- orthorhombic ordered Sc₀.₂₅Ga₀.₂₅Al₀.₅N in Pmm2, +1.5% biaxial strain in the (001) plane: r2SCAN meta-GGA energy relative to the unstrained cell 3.271 meV/atom, mean in-plane stress, positive in tension 3.044 GPa
- L12 MnNi3 in Pm-3m, +2% uniaxial strain along [110]: PET-OMat-S (machine-learned potential) energy relative to the unstrained cell 3.078 meV/atom, uniaxial stress, positive in tension 4.242 GPa
- Sb2SO6 in C2/c, -2.25% biaxial strain in the (010) plane, other dimensions held: PET-MAD-S 1.6 (machine-learned potential) energy relative to the unstrained cell 3.599 meV/atom, mean in-plane stress, positive in tension -1.972 GPa
- BaPt2As in I-42d, -2% uniaxial strain along [110]: HISS energy relative to the unstrained cell 1.051 meV/atom, uniaxial stress, positive in tension -0.614 GPa
- scheelite-type CaMoO4 in I41/a, +1% biaxial strain in the (110) plane: DFT-LDA energy relative to the unstrained cell 1.014 meV/atom, mean in-plane stress, positive in tension 1.348 GPa
- chalcostibite copper antimony disulfide, -0.5% uniaxial strain along [001]: PET-OMat-S (machine-learned potential) energy relative to the unstrained cell 0.092 meV/atom, uniaxial stress, positive in tension -0.274 GPa
- trigonal Pb₂MgSe₃ in P3̄m1, -1.2% biaxial strain in the (0001) plane: DFT (PBEsol) energy relative to the unstrained cell 1.984 meV/atom, mean in-plane stress, positive in tension -1.018 GPa
- tetragonal ordered In₀.₅Ga₀.₅N in P4̄m2, +2% biaxial strain in the (100) plane, other dimensions held: PET-OMat-S (machine-learned potential) energy relative to the unstrained cell 11.39 meV/atom, mean in-plane stress, positive in tension 6.317 GPa
- half-Heusler FeTaSb, +1.6% biaxial strain in the (111) plane: DFT-LDA energy relative to the unstrained cell 8.250 meV/atom, mean in-plane stress, positive in tension 5.032 GPa
- tetragonal Na₂RbSbO₄ in I4̄2m, +2% biaxial strain in the (001) plane: DFT (PBEsol) energy relative to the unstrained cell 3.224 meV/atom, mean in-plane stress, positive in tension 1.604 GPa
- chalcopyrite ZnSnN2 in I-42d, -1% uniaxial strain along [001]: PET-MAD-S 1.6 (machine-learned potential) energy relative to the unstrained cell 0.453 meV/atom, uniaxial stress, positive in tension -1.049 GPa
- trigonal ordered In₀.₂₅Ga₀.₇₅Te₀.₇₅Se₀.₂₅ in P3m1, +0.75% biaxial strain in the (0001) plane: DFT-LDA energy relative to the unstrained cell 0.884 meV/atom, mean in-plane stress, positive in tension 0.672 GPa
- rhombohedral In₄NPAs₂ in R3m, -1% uniaxial strain along [1-100]: SevenNet-0 (machine-learned potential) energy relative to the unstrained cell 0.439 meV/atom, uniaxial stress, positive in tension -0.558 GPa
- Ruddlesden-Popper Sr2TiO4 in I4/mmm, +2.4% shear strain between [110] and [001]: rigid-ion Morse (force field) energy relative to the unstrained cell 1.210 meV/atom, shear stress 1.174 GPa
- cubic PtTiSi in F4̄3m, +1% biaxial strain in the (001) plane, other dimensions held: PET-MAD-S 1.6 (machine-learned potential) energy relative to the unstrained cell 4.019 meV/atom, mean in-plane stress, positive in tension 3.808 GPa
- orthorhombic ZrHgCu₂Se₂Te₂ in Fmm2, -1% biaxial strain in the (100) plane: Hartree-Fock energy relative to the unstrained cell 1.150 meV/atom, mean in-plane stress, positive in tension -0.556 GPa
- cubic potassium cesium antimonide, -1% biaxial strain in the (001) plane: r2SCAN meta-GGA energy relative to the unstrained cell 0.718 meV/atom, mean in-plane stress, positive in tension -0.261 GPa
- tetragonal SiC (silicon carbide) in P4₂/mnm, -3% uniaxial strain along [100]: PET-MAD-S 1.6 (machine-learned potential) energy relative to the unstrained cell 9.044 meV/atom, uniaxial stress, positive in tension -8.861 GPa
- monoclinic ordered BiSeI₀.₅Br₀.₅ in Pm, +1.6% uniaxial strain along [001]: r2SCAN+D4 energy relative to the unstrained cell 0.836 meV/atom, uniaxial stress, positive in tension 0.501 GPa
- orthorhombic PdPtTa₂ in Cmmm, +1% biaxial strain in the (001) plane: optB88-vdW (remark: doubtful) energy relative to the unstrained cell 4.361 meV/atom
- trigonal Nb₂SrBa₃O₉ in P3̄m1, +2.4% biaxial strain in the (0001) plane, other dimensions held: DFT-LDA energy relative to the unstrained cell 15.58 meV/atom, mean in-plane stress, positive in tension 6.541 GPa
- Na2PtI6 in R-3, -3% uniaxial strain along [11-20]: PET-OMat-S+D3(BJ) (machine-learned potential) energy relative to the unstrained cell 2.022 meV/atom, uniaxial stress, positive in tension -0.627 GPa
- W in Im-3m, +0.5% uniaxial strain along [111]: PET-OMat-S (machine-learned potential) energy relative to the unstrained cell 0.459 meV/atom, uniaxial stress, positive in tension 1.768 GPa
- trigonal Zn₂Hg₄S₃Se₃ in P3m1, -1.5% biaxial strain in the (0001) plane: PET-OMAD-S (machine-learned potential) energy relative to the unstrained cell 3.164 meV/atom, mean in-plane stress, positive in tension -1.369 GPa